Task: estimate the r2SCAN meta-GGA result for tetragonal Sn2Ir11RhSc2B2 in P4/mmm.
Answer: shear modulus 131 GPa and Young's modulus 338 GPa

Q: What does HSE06 hybrid DFT give for Zr3W2O10 in P21/c?
A: The volume is 12 Å³/atom.

Task: estimate the HSE06 hybrid DFT result for rhombohedral TiGeF8 in R-3.
Answer: computed least direct gap 6.14 eV

Q: What does HSE06 hybrid DFT give for orthorhombic HfMn3SrN5 in Cmcm?
A: The volume is 13 Å³/atom.

Task: estimate the r2SCAN meta-GGA result for the (105) surface of Cs5Au6 in P4/mmm.
Answer: work function 2.3 eV

Task: estimate the r2SCAN meta-GGA result for orthorhombic AuRuTa2 in Pmma.
Answer: net moment 0.0 μB/atom

Task: estimate the r2SCAN+U result for triclinic AuMnF3 in P1.
Answer: energy above competing phases 49 meV/atom and states at Fermi level 0.12 per eV per atom

Q: What does r2SCAN meta-GGA give for cubic PdFe15 (100) in Pm-3m?
A: The surface energy is 2.3 J/m2.

Q: What does r2SCAN+U give for cubic Mo2BaO4 in Fd-3m?
A: The bulk modulus is 138 GPa.

Q: What does r2SCAN meta-GGA give for orthorhombic ThY3SbO5 in Imm2?
A: The density is 6.57 g/cm³, the energy above competing phases is 154 meV/atom and the cohesive energy is 6.83 eV/atom.

Q: What does r2SCAN meta-GGA give for cubic SnNb in P213?
A: The energy of formation is -0.1 eV/atom.

Task: estimate the r2SCAN meta-GGA result for monoclinic Sc2LaGe3 in Cm.
Answer: energy of formation -0.8 eV/atom

Q: What does r2SCAN+rVV10 give for Cr2SnTe5 in P21/m?
A: The energy of formation is -0.3 eV/atom.

Q: What does r2SCAN+rVV10 give for orthorhombic SnTi2O5 in Pnma?
A: The volume is 12 Å³/atom.

Q: What does r2SCAN meta-GGA give for orthorhombic AlGa2Co in Cmcm?
A: The density is 6.74 g/cm³, the energy above competing phases is 87 meV/atom, the cohesive energy is 3.68 eV/atom and the states at Fermi level is 0.26 per eV per atom.

Q: What does r2SCAN meta-GGA give for orthorhombic RuCrY in Imma?
A: The volume is 18 Å³/atom.